InGa₅AlSb₇ [#8], neutral Ga vacancy (site 5 of 5), 28-atom cell, from the pure elements by r²SCAN (remark: doubtful) -> E_f 2.57 eV
BaSbAs₂ [#12], neutral H in an interstitial position, 32-atom cell, from the pure elements by PBEsol -> E_f 0.71 eV
Hf₅Se₇Te₃ [#8], neutral Te vacancy (site 1 of 3), 30-atom cell, from the pure elements by r2SCAN+D3(BJ) -> E_f 3.33 eV
LaRu₂SiAs [#107], neutral As vacancy, 25-atom cell, from the pure elements by PBEsol -> E_f 4.72 eV